| formula | space group | system | method | result |
|---|---|---|---|---|
| alpha-B5CsO8 (001) | - | top layer half a layer of O, then 2 O, half a layer of B, B, half a layer of B, half a layer of O and O | r2SCAN | position of filled surface states above the valence band edge 0.68 eV; scalar surface stress ½ Tr f (positive if tensile) 0.1 N/m |
| magnesium vanadium oxide (Mg4VO5) | I4/m | (110) face, top layer MgO, then MgO and VO | r2SCAN+U | position of filled surface states above the valence band edge 0.30 eV; lowest empty surface level below the bottom of the conduction band 1.53 eV; scalar surface stress ½ Tr f (positive if tensile) 1.4 N/m |
| KMgPO4·H2O (010) | Pmn21 | top layer K, then O | r2SCAN | position of filled surface states above the valence band edge 0.42 eV; scalar surface stress ½ Tr f (positive if tensile) 0.6 N/m |
| Ga3AlO6 | R-3 | (01-12) surface, ending in 2 O over GaAl, 2 O and 2 Ga | r2SCAN | position of filled surface states above the valence band edge 0.84 eV; lowest empty surface level below the bottom of the conduction band 0.29 eV; scalar surface stress ½ Tr f (positive if tensile) 0.8 N/m |